Computed values

Calculations on AgCuBeSnTe4 (I-4) with HSE06+D3 yield a calculated band gap of 0.85 eV.
Calculations on Ge4Si5O18 (C2, No. 5) with G₀W₀@r²SCAN (with r²SCAN's spin-orbit coupling added) yield a calculated least direct gap by G0W0 with spin-orbit coupling of 7.72 eV and a calculated excess of the least direct gap over the band gap by G0W0 with spin-orbit coupling of 0.07 eV.
Calculations on ZnAl4P4S (R3m, No. 160) with HSE06 yield a calculated band gap of 2.31 eV.
Calculations on the lead scandium oxide PbSc2O4 (Pnma, No. 62) with B3LYP yield a net moment of 0.00 μB/atom.
Calculations on Sc3BiSb2 (Immm) with r2SCAN yield a shear modulus of 39 GPa and a Young's modulus of 99 GPa.
Calculations on the thorium copper silicide ThCuSi (P6_3/mmc, No. 194) with r2SCAN yield a shear modulus of 66 GPa and a Young's modulus of 168 GPa.
Calculations on the calcium platinum oxide CaPt3O6 (Immm, No. 71) with r2SCAN yield a calculated band gap of 0.26 eV.
With ensemble Monte Carlo (on r²SCAN's valleys corrected by HSE06), we obtain for LiIn4AlSe3S5 (R3m, No. 160) (bands: hse06, direction: fastest, kelvin: 300, field: 100, length: 50) a maximum drift velocity of electrons of 1.56 10⁷ cm/s, a field at which electrons reach 90% of their maximum velocity of 43 kV/cm, a field at the electrons' peak velocity of 58 kV/cm, a fall of the electrons' velocity between the field of its maximum and twice that field of 22 %, a drift velocity of electrons at 100 kV/cm of 1.28 10⁷ cm/s and a mean energy of electrons at 100 kV/cm of 0.476 eV.